First-principles data

1. CoCu₂In₂ (P3m1), at 8 GPa: HSE06 N(E) within ~0.2 eV of E_F 0.271 states/eV per atom, spin polarization around the Fermi energy -22.69 %